When monoclinic W₂As₃ (C2/m, #12) is calculated with r²SCAN, the 5d-projected local density of states at the Fermi level per eV per tungsten atom is 0.53, the 4s-projected local density of states at the Fermi level per eV per arsenic atom is 0.016 and the 4p-projected local density of states at the Fermi level per eV per arsenic atom is 0.17.
We ran r2SCAN+rVV10 on tetragonal Ba₂Sc₂Sb₂P (I4/mmm, #139) and found that its 5d-projected local density of states at the Fermi level per eV per barium atom is 1.06, its 3d-projected local density of states at the Fermi level per eV per scandium atom is 1.42, its 5s-projected local density of states at the Fermi level per eV per antimony atom is 0.010, its 5p-projected local density of states at the Fermi level per eV per antimony atom is 0.088 and its 3p-projected local density of states at the Fermi level per eV per phosphorus atom is 0.098.
When tetragonal YPt₂Al₂ (I4/mmm, #139) is calculated with r²SCAN, the 4d-projected local density of states at the Fermi level per eV per yttrium atom is 0.71, the 5d-projected local density of states at the Fermi level per eV per platinum atom is 0.25 and the 3p-projected local density of states at the Fermi level per eV per aluminum atom is 0.42.
We ran r²SCAN on hexagonal Sr₂Mg₆Si₃ (P6̄2m, #189) and found that its 4d-projected local density of states at the Fermi level per eV per strontium atom is 0.52 and its 3p-projected local density of states at the Fermi level per eV per silicon atom is 0.34.
We ran r²SCAN on Y6NiRh5 (Cmmm) and found that its 4d-projected local density of states at the Fermi level per eV per yttrium atom is 0.36, its 3d-projected local density of states at the Fermi level per eV per nickel atom is 0.54 and its 4d-projected local density of states at the Fermi level per eV per rhodium atom is 0.44.
We ran r²SCAN on monoclinic NbRuPd (C2/m, #12) and found that its 4d-projected local density of states at the Fermi level per eV per niobium atom is 0.58, its 4d-projected local density of states at the Fermi level per eV per ruthenium atom is 0.44 and its 4d-projected local density of states at the Fermi level per eV per palladium atom is 0.28.
We ran r²SCAN on triclinic Rh₂PdAl₈ (P1̄, #2) and found that its 4d-projected local density of states at the Fermi level per eV per rhodium atom is 0.20, its 4d-projected local density of states at the Fermi level per eV per palladium atom is 0.14 and its 3p-projected local density of states at the Fermi level per eV per aluminum atom is 0.26.
We ran r²SCAN on tetragonal YHfAu₄ (P4/mmm, #123) and found that its 4d-projected local density of states at the Fermi level per eV per yttrium atom is 0.26, its 5d-projected local density of states at the Fermi level per eV per hafnium atom is 0.61 and its 5d-projected local density of states at the Fermi level per eV per gold atom is 0.033.
We ran r²SCAN on orthorhombic NiPS (Pca2₁, #29) and found that its 3d-projected local density of states at the Fermi level per eV per nickel atom is 0.48, its 3p-projected local density of states at the Fermi level per eV per phosphorus atom is 0.24 and its 3p-projected local density of states at the Fermi level per eV per sulfur atom is 0.14.
We ran r2SCAN+rVV10 on KLiI2Br6 (P1) and found that its 5p-projected local density of states at the Fermi level per eV per iodine atom is 0.24 and its 4p-projected local density of states at the Fermi level per eV per bromine atom is 0.085.
When monoclinic Pd₆AuIn₂ (C2/m, #12) is calculated with r²SCAN, the 4d-projected local density of states at the Fermi level per eV per palladium atom is 0.33, the 5d-projected local density of states at the Fermi level per eV per gold atom is 0.088, the 5s-projected local density of states at the Fermi level per eV per indium atom is 0.074 and the 5p-projected local density of states at the Fermi level per eV per indium atom is 0.39.
We ran r²SCAN on monoclinic Pd₄Pt₃Zn (C2/m, #12) and found that its 4d-projected local density of states at the Fermi level per eV per palladium atom is 1.27, its 5d-projected local density of states at the Fermi level per eV per platinum atom is 1.62 and its 3d-projected local density of states at the Fermi level per eV per zinc atom is 0.015.